A two-dimensional crystal of TaSnS₄ (P2/m) (2L) was studied in DFT (LDA), where its cleavage energy E_cl equals 0.23 J/m^2. ordered CdTe₀.₃₇₅Se₀.₆₂₅ (Cm) was studied in PET-MAD-S 1.6+D3(BJ) (machine-learned potential), where its atomic volume equals 30.6 A^3/atom. Within DFT (LDA), a (1 1 1)-oriented surface of cubic diamond (carbon) (film thickness: 10.3 Å, termination: H) is found to have a CBM depth below vacuum of 0.99 eV. Within DFT-PBE, Ge₂SbAuTe₅ (P3m1) is found to have a lowest ω_opt(Γ) (< 0 if imaginary) of -40.35 1/cm.